Computed values

Compound	Symmetry	System	Method	Remark	Result
cubic Si	Fd-3m	molybdenum interstitial at the extrinsic Frank partial, Burgers vector 1/3⟨111⟩, line along ⟨110⟩, fault plane (111), core structure: 5/7 ring, with every atom fourfold, one defect per 15.4 Å of line	HSE06 on r2SCAN geometries	not checked against measurements	most stable charge state (at the core, Fermi level at mid-gap) 0.00 e; most stable charge state (in the bulk, Fermi level at mid-gap) 0.00 e; transition level above the bulk valence band (+1/0, at the core) 0.30 eV; transition level above the bulk valence band (+1/0, in the bulk) 0.31 eV
GaN	-	Zr<sub>Ga</sub> defect, charge +1, no free-carrier scattering, 1e20 defects/cm³	r2SCAN + T-matrix and Boltzmann transport	this method missed its lab check on dopants that give free carriers; the defect's scattering is probably a little low	mean phonon-defect scattering rate (1 THz) 0.095 ns⁻¹; mean phonon-defect scattering rate (1.5 THz) 0.51 ns⁻¹; mean phonon-defect scattering rate (2 THz) 1.8 ns⁻¹; mean phonon-defect scattering rate (3 THz) 16 ns⁻¹; mean phonon-defect scattering rate (4 THz) 59 ns⁻¹; mean phonon-defect scattering rate (6 THz) 19 ns⁻¹